With rVV10, we obtain for HfReS2Te2 in P3m1 (remark: without LO-TO splitting) a highest zone-center phonon of 337 cm-1. With DFT (r2SCAN), we obtain for Ag₂CoNi₃ in P2/m (at the lattice parameters of CoNi₃Cu₂) (remark: without LO-TO splitting) a highest zone-center phonon of 361 cm-1.